Q: What does ωB97M-V//r2SCAN+rVV10 give for (cyclopentadienyl)tris(dimethylamido)hafnium adsorbed on a full inhibitor layer of benzotriazole (bound by benzotriazole + OH* → C6H4N3* + H2O; 2.1 per nm²) on OH-terminated amorphous SiO₂ (4.1 OH nm⁻²) (1.45 nm² surface unit cell) (remark: not checked against measurements; one patch of a glass that a learned potential made; the slab has a lower form)?
A: The molecular adsorption energy (negative if bound) is -1.13 eV.

Q: What does HSE06 ΔSCF on r2SCAN geometries give for an O atom (neighbours Zn at 1.86 Å (which has 4 O), Zn at 1.87 Å (3 O), Zn at 1.95 Å (4 O); 2.81 Å from the defect) at an O vacancy holding two H (charge 0; as two H on metals; the missing O was bonded to 4 Zn; nearest metals Zn at 1.7 Å, Zn at 1.8 Å, Zn at 2.8 Å, Zn at 2.9 Å and Zn at 3.7 Å) in amorphous Ga-Zn mixed oxide with a molar Ga-to-Zn ratio of 1:5 (remark: not checked against measurements; a learned potential made the glass)?
A: The core-level O 1s binding-energy shift (relative to its element's mean in the defect-free film) is -0.52 eV.